Calculations on the step MoO2Cl2* + H* → MoO2Cl* + HCl* on Mo(321) with a preadsorbed H coverage of 10.8 nm⁻² (1.11 nm² cell) with optB88-vdW//rev-vdW-DF2 (remark: the same calculation in rev-vdW-DF2 missed its lab check on clean surfaces' barriers; a pose with a barely broken bond is lower; an adsorbed state may be short-lived; it may split as it lands; the layer rearranges into a higher form than its reference, and a lower one may exist; only an estimate, as no saddle converged) yield a transition-state energy relative to the separately adsorbed reactants of 1.93 eV.
With r2SCAN+rVV10//rev-vdW-DF2, we obtain for the reaction Ru(dmbd)(CO)3* + O* → Ru(CH3C(CH2)C(CH2)CH2)(CO)3* + OH* on Ru(10-15) (dmbd: 2,3-dimethylbutadiene) (remark: the same calculation in rev-vdW-DF2 missed its lab check; the barrier may be too low, as DFT didn't follow the whole path; a much lower path may exist) a transition-state energy relative to the separately adsorbed reactants of 2.31 eV.